First-principles data

ZrMoN2 (space group Pnma, no. 62), (010) slab, 7.6 Å film / vdW-DF3-opt2 (remark: doubtful: it includes the strain energy of another functional's geometry) / surface energy σ: 2.60 J m-2
ZrTiTe3 (space group P21/m, no. 11), (010) slab, 7.6 Å film / vdW-DF3-opt2 (remark: doubtful: it includes the strain energy of another functional's geometry) / surface energy σ: 0.83 J m-2
NiAgCu2 (space group I4/mmm, no. 139), (100) slab, 5.6 Å film / DFT-LDA (remark: doubtful: it includes the strain energy of another functional's geometry) / surface energy σ: 1.93 J m-2
La2PtPd2 (space group Immm, no. 71), (001) slab, 4.0 Å film / hybrid DFT (HSE06) (remark: doubtful: it includes the strain energy of another functional's geometry) / surface energy σ: 1.55 J m-2